Calculated properties

formula	symmetry	system	functional	remark	formation energy [eV]
AlBN2	R3m, rhombohedral	neutral boron on the aluminum site, vs. pure elements, 28 atoms/cell	PET-OMat-S (machine-learned potential)	-	0.1
Ba2HgZnO4	P4/mmm, tetragonal	neutral vacant oxygen site (6-fold site), +2% biaxial strain in the (001) plane of the ordered structure, 32-atom supercell, referenced to the pure elements	PBEsol	doubtful: it includes the strain energy of another functional's geometry	3.3
MgZnSSe	P3m1, trigonal	neutral vacant selenium site (next to 4 Mg), vs. pure elements, 48 atoms/cell	PET-MAD-S 1.6 (machine-learned potential)	-	4.3
Mo2S3Se	P3m1	neutral S-on-Mo antisite (next to 6 S), 24-atom cell, from the pure elements	PBE+D3(BJ)	-	6.2
hieratite (potassium silicofluoride)	-	neutral vacant potassium site, vs. pure elements, 36 atoms/cell	SevenNet-l3i5 (machine-learned potential)	-	4.9
NaSb	P21/c	neutral Na-on-Sb antisite (site 2 of 2), 32-atom cell, Sb-rich	r2SCAN	-	1.5
NaKCl2	P4/mmm, tetragonal	neutral vacant sodium site, vs. pure elements, 32 atoms/cell	PET-OMat-S+D3(BJ) (machine-learned potential)	-	3.3
Li3AlGa2S3Se3	Cm, monoclinic	neutral aluminum self-interstitial, vs. pure elements, 36 atoms/cell	PET-OMat-S+D3(BJ) (machine-learned potential)	-	0.8